formula; space group; case; method; remark; result
SrCaAg; I4mm; (100) surface, 3.8 Å film; DFT-PBEsol; doubtful: the cells may differ in a second way, such as a distortion that only some of them made, so their differences needn't come from the stated change; work function Φ 3.16 eV
WZnN2; P63mc; Bi replacing W, 1/8 substitution; DFT-HSE06; -; density of states within about 0.4 eV of the Fermi energy 0.110 states/eV per atom